Simulation summary

Ru2HfSi (Fm-3m), temperature: 600, bands: hse06, carriers: holes, doping: 19 by perturbation theory (r²SCAN) → electronic permittivity, as AMSET was given it 26.5
KTlIn2Se4 (I422), temperature: 600, bands: hse06, carriers: electrons, doping: 19 by perturbation theory (r²SCAN) → electronic permittivity, as AMSET was given it 6.9
NbTeI3 (P2/c), temperature: 600, bands: hse06, carriers: electrons, doping: 19 by perturbation theory (r²SCAN) → electronic permittivity, as AMSET was given it 7.7
Zn2Sn2AsP3 (C2) by perturbation theory (r²SCAN) → electronic permittivity, as AMSET was given it 11.2
Li3Zr3TiNi4In3Pb (Cm), temperature: 300, bands: hse06, carriers: holes, doping: 19 by perturbation theory (r²SCAN) → electronic permittivity, as AMSET was given it 23.2
CdZnAs4 (P41), temperature: 900, bands: hse06, carriers: holes, doping: 19 by perturbation theory (r²SCAN) → electronic permittivity, as AMSET was given it 10.8
BaMg4SnSb2 (R-3m), temperature: 900, bands: hse06, carriers: electrons, doping: 19 by perturbation theory (r²SCAN) → electronic permittivity, as AMSET was given it 10.7
Zn4SbTe2I (I-42m), temperature: 900, bands: hse06, carriers: electrons, doping: 19 by perturbation theory (r²SCAN) → electronic permittivity, as AMSET was given it 7.8
HgS (Pnma), temperature: 600, bands: hse06, carriers: electrons, doping: 19 by perturbation theory (r²SCAN) → electronic permittivity, as AMSET was given it 6.3
Ag2CdGeS4 (I-42m), temperature: 900, bands: hse06, carriers: holes, doping: 19 by perturbation theory (r²SCAN) → electronic permittivity, as AMSET was given it 6.5
stannite Cu2CdSiTe4 (I-42m), temperature: 300, bands: hse06, carriers: holes, doping: 19 by perturbation theory (r²SCAN) → electronic permittivity, as AMSET was given it 10.8
Sn2GeTe3 (P31) by perturbation theory (r²SCAN) → electronic permittivity, as AMSET was given it 31.6
SrPt2As2 (P21/c), temperature: 600, bands: hse06, carriers: electrons, doping: 19 by perturbation theory (r²SCAN) → electronic permittivity, as AMSET was given it 15.6
Cd2AuGaTe4 (I-42m), temperature: 600, bands: hse06, carriers: holes, doping: 19 by perturbation theory (r²SCAN) → electronic permittivity, as AMSET was given it 10.6
Tl2ZnSiTe4 (I-42m), temperature: 600, bands: hse06, carriers: electrons, doping: 19 by perturbation theory (r²SCAN) → electronic permittivity, as AMSET was given it 11.1
BaCdZnSb2 (Pnma), temperature: 600, bands: hse06, carriers: electrons, doping: 19 by perturbation theory (r²SCAN) → electronic permittivity, as AMSET was given it 15.6